DFT results

TaNbAl2 (Fm-3m) by DFT (PBEsol) (remark: doubtful: the cell is unstable against strain in DFT) => second-order elastic constant C11 7.19 GPa, second-order elastic constant C12 231.3 GPa, second-order elastic constant C44 52.47 GPa